First-principles data

Cd₃BeS₂Te₂ (R3m) by DFT-PBEsol → formation energy per atom -0.49 eV/atom
In₂CuAgTe₄ (I-42m) by DFT-PBEsol → formation energy per atom -0.22 eV/atom
Pt₂Ge (Pnma) by DFT-r2SCAN → formation energy per atom -0.36 eV/atom
Sc8C2N3 (C2/m) by DFT-PBEsol → formation energy per atom -1.20 eV/atom
Bi2S2Te (R-3m) by rVV10 → formation energy per atom -0.34 eV/atom
GaPtU (P-62m) by DFT-HSE06 → formation energy per atom -1.11 eV/atom
Pb₇SnPd₇ (Pm) by DFT-PBEsol → formation energy per atom -0.26 eV/atom
Zr6RuInSi (P-6) by DFT (LDA) → formation energy per atom -0.49 eV/atom